DFT results

Compound & Space group & Method & Remark & Formation energy from the elements [eV/atom] & measured \\
\hline
SnAl2SrO6 & R32 & r2SCAN & - & -2.7 & - \\
Cd5Mg3S8 & R3m & PBEsol & - & -0.9 & - \\
Zn2Pd3Pt3 & Pmmm & PBEsol & - & -0.3 & - \\
Na2TcFCl5 & I4mm & r2SCAN+SOC & - & -1.5 & - \\
KCsPH5 & Cm & r2SCAN & - & -0.1 & - \\
NiIr8MoTa2 & P3m1 & PET-OMat-S (machine-learned potential) & - & -0.1 & - \\
GaYO3 & Pm-3m & RPA@r2SCAN & - & -2.8 & - \\
Pb2CaNBi & P4/mmm & HSE06 & doubtful: it includes the strain energy of another functional's geometry & -0.1 & - \\
Ni4Mn & I4/m & MACE-MPA-0 (machine-learned potential) & - & -0.1 & - \\
Cu5NiPt4 & C2/m & LDA & doubtful: it includes the strain energy of another functional's geometry & -0.1 & - \\
WPdTe3Se & P3m1 & RPA@r2SCAN & doubtful: it includes the strain energy of another functional's geometry & 0.0 & - \\
HgCl2 & Fm-3m & rVV10 & doubtful: it includes the strain energy of another functional's geometry & -0.5 & HgCl2 (orthorhombic, Pnma): formation enthalpy = -224.3 kJ/mol \\